We ran r²SCAN+rVV10 on HgSb2 [Cmcm, #63] and found that its imaginary dielectric function ε2 (interband only) at 0.5 eV is 49, its imaginary dielectric function ε2 (interband only) at 0.75 eV is 26, its imaginary dielectric function ε2 (interband only) at 1 eV is 28, its imaginary dielectric function ε2 (interband only) at 1.25 eV is 35, its imaginary dielectric function ε2 (interband only) at 1.5 eV is 36 and its imaginary dielectric function ε2 (interband only) at 2 eV is 35.
We ran DFT-r2SCAN on In2MgSr3 [P4/mmm, #123] and found that its free-carrier plasma energy without interband screening is 4.65 eV, its lowest principal unscreened plasma frequency is 4.39 eV, its energy of the lowest plasmon mode is 9.80 eV, its plasmonic quality factor −ε1/ε2 at 633 nm is 0.67, its αs (opaque sample) is 34 % and its visible transmittance T_vis at a film thickness of 10 nm is 39 %.